DFT results

RPBE//rev-vdW-DF2 predicts that Si2H6* → 2 SiH3* on N(CH3)2-precovered Mo(110) (4.5 N(CH3)2/nm²) (1.12 nm² cell) (remark: the layer rearranges into a higher form than its reference, and a lower one may exist; only an estimate, as no saddle converged) has a reverse activation barrier from the separately adsorbed products of 3.34 eV.

optB86b-vdW on r²SCAN geometries gives Na impurity in tantalum disilicide (#180) (rich limits set by the pure elements or spontaneous vacancies, ignoring other compounds) (remark: not checked against measurements) a Q_int (equilibrium, Ta-rich, from the most stable site) of 4.95 eV and a Q_int (equilibrium, Si-rich, from the most stable site) of 5.01 eV.

r²SCAN+rVV10//rev-vdW-DF2 predicts that SiI2N(CH3)2* dissociation to N(CH3)2* + SiI2* on Mo3Si(110)-Si (remark: the same calculation in rev-vdW-DF2 missed its lab check) has an activation energy (Ea) relative to the adsorbed reactant state of 0.75 eV.

rev-vdW-DF2 gives the reaction RhI2* → RhI* + I* on Si-terminated MnP-type RhSi(011) (axes b < a < c) a r(Rh···I) of the scissile bond in the transition structure of 3.63 Å, a magnitude of the imaginary vibrational wavenumber at the saddle point, slab kept rigid of 29 cm^-1, a net Bader charge of the adsorbate at the transition state of -1.19 e and a ΔE_ZPE‡ for the forward reaction of -0.01 eV.